Compound & Case & Functional & Remark & s-projected atomic spin population (PAW sphere) [electrons] & l = 1 projected spin population in the atom's PAW augmentation sphere [electrons] \\
\hline
amorphous Ga-Zn-O with Ga:Zn = 1:5 & O atom (neighbours Ga at 1.88 Å (which has 3 O), Zn at 2.03 Å (4 O), Zn at 2.04 Å (4 O), Zn at 2.10 Å (4 O); 3.47 Å from the defect) at an O vacancy holding one H (charge 0; as H on metal; the missing O was bonded to 1 Ga and 3 Zn; nearest metals Ga at 1.7 Å, Zn at 2.0 Å, Zn at 2.0 Å, Zn at 2.2 Å and Zn at 3.1 Å) & r²SCAN & a learned potential made the glass; this form is never the stable one in HSE06 & 0.005 & 0.057 \\